| Crystal | Symmetry | Method | Change in the HSE06 band gap for 1% of stretch in the plane [meV] |
|---|---|---|---|
| Tl2SeBr4 | I4/mmm | HSE06, on r2SCAN+rVV10's cells | 48 |
| half-Heusler BiMgLi | - | HSE06, on r2SCAN+rVV10's cells | -109 |
| SnCaS2 | P4/nmm | HSE06, on r2SCAN+rVV10's cells | 83 |
| half-Heusler AlLiSi | - | HSE06, on r2SCAN+rVV10's cells | -91 |